## ZrHf4CN4 (space group I4mm), neutral V_{C} center, 50-atom cell, μ_i = μ_i(pure element)
optPBE-vdW results
remark: doubtful: it includes the strain energy of another functional's geometry
E_form: 2.05 eV

## Ni2RhFe (space group P4/mmm), neutral Ni_{Fe} center, 32-atom cell, μ_i = μ_i(pure element)
GGA-PBEsol results
E_form: 0.50 eV

## Mn6N (space group C2/m), neutral V_{N} center, 28-atom supercell, Mn-rich conditions
r²SCAN+rVV10 results
remark: doubtful: it includes the strain energy of another functional's geometry
E_form: 2.49 eV

## Ga6N2P3As (space group P3m1), neutral V_{As} center, 48-atom cell, μ_i = μ_i(pure element)
r²SCAN+D4 results
remark: doubtful
E_form: 2.50 eV

## ZnPt2IrSc4 (space group R-3m), neutral V_{Zn} center, 32-atom cell, μ_i = μ_i(pure element)
GGA-PBEsol results
E_form: 0.55 eV

## Sc5Te2 (space group Cmcm), neutral Te_{i} center, 28-atom supercell, Sc-rich conditions
GGA-PBEsol results
E_form: 5.33 eV

## silicon telluride, neutral V_{Si} center (4-fold site) in a sheet, 30-atom supercell, Si-rich conditions
PET-OMat-S (machine-learned potential) results
E_form: 0.31 eV

## SnAu2BaSb (space group I-4m2), neutral V_{Sb} center, 25-atom cell, μ_i = μ_i(pure element)
r²SCAN+SOC results
remark: doubtful: it includes the strain energy of another functional's geometry
E_form: 0.88 eV